Simulation summary

[RPBE] Nb₅B₆ in Cmmm, No. 65, a < b setting (remark: not checked against measurements): electron-phonon coupling parameter = 0.319, transport electron-phonon coupling constant λtr along a = 0.315, transport electron-phonon coupling constant λtr along b = 0.329, transport electron-phonon coupling constant λtr along c = 0.330, logarithmically averaged phonon energy ħω_log = 34.7 meV